## orthorhombic tin monoselenide (SnSe) (Cmcm, No. 63), H interstitial
the study of a defect (r2SCAN+rVV10, against HSE06's band edges) results
defect formation energy at mid-gap under the most favorable growth conditions: 1.67 eV

## Mg4Rh5Hg2 (I4/mmm), (001) surface
r²SCAN results
E_surf: 0.38 J/m²

## triclinic Al2HgTeSe3 (P1, No. 1)
HSE06 results
calculated smallest valence-to-conduction band separation at the same k-point: 2.18 eV
calculated E_gap with SO coupling: 2.04 eV

## orthorhombic NbTi4ZrRbSi10As2 (Imm2, No. 44)
r²SCAN results
formation energy: -0.61 eV atom⁻¹

## tetragonal AlNb3Zr2GeSi2(110) surface (P41, No. 76)
r²SCAN results
Ead (intact CH4, r2SCAN): -0.29 eV

## trigonal Sn2V2Ti7C6N2 (P-3m1, No. 164)
r²SCAN results
formation energy: -0.94 eV atom⁻¹

## trigonal ThSc2CsAsTe3 (P-3m1, No. 164)
r²SCAN results
shear modulus: 27 GPa
modulus of elasticity: 68 GPa

## Cu3Mn2Ta2O12 (Pn-3), (110) surface
r2SCAN+U results
remark: may be polar
E_surf: 1.47 J/m²

## triclinic MoY7Si8O28 (P1, No. 1)
r²SCAN results
mean atomic volume: 12.7 Å^3/atom

## tetragonal InLa2KO5(112) surface (I4/mcm, No. 140)
r²SCAN results
E_surf: 0.90 J/m²

## rhombohedral Ir3PtPb4O14 (R-3m, No. 166), neutral Pb vacancy
r²SCAN results
change in net spin moment caused by a single vacancy: 1.05 μB

## orthorhombic AlCo5Th4Y8 (Immm, No. 71)
r²SCAN results
volumetric mass density: 7.23 g cm⁻³
energy relative to competing phases: 23 meV/atom
cohesive energy: 4.80 eV atom⁻¹
density of states at the Fermi level: 0.72 per eV per atom

## monoclinic Nb8CsO14 (C2/m, No. 12)
r²SCAN results
volumetric mass density: 6.31 g cm⁻³
energy relative to competing phases: 27 meV/atom
cohesive energy: 6.62 eV atom⁻¹
density of states at the Fermi level: 0.10 per eV per atom

## rhombohedral CaMnB2O6 (R-3c, No. 167)
HSE06 results
calculated smallest valence-to-conduction band separation at the same k-point: 3.95 eV

## monoclinic VAuO4 (C2/c, No. 15), neutral O vacancy
r²SCAN results
change in net spin moment caused by a single vacancy: 0.00 μB

## PdHf7Ge16O48 (P2)
r²SCAN results
mean atomic volume: 13.8 Å^3/atom